When Cd$_{3}$Cl$_{3}$Sb in Pm is calculated with r²SCAN, the hole mass (harmonic mean over directions) is 0.268 m_e, the shear modulus (Hill average) is 6.61 GPa, the Young's modulus (Hill average) is 17.31 GPa, the Poisson's ratio (Hill average) is 0.309 and the longitudinal speed of sound in a polycrystal is 2.440 km/s.